{"formula": "D024 Pt3Ti", "sg": "P6_3/mmc", "case": "Cd-on-Pt substitution (site 2 of 2), 8.33% Cd doping", "xc": "PBEsol", "average DOS within approximately ±0.4 eV of the Fermi level [states/eV per atom]": 0.675}
{"formula": "rutile iridium(IV) oxide", "xc": "SCAN", "average DOS within approximately ±0.4 eV of the Fermi level [states/eV per atom]": 0.471}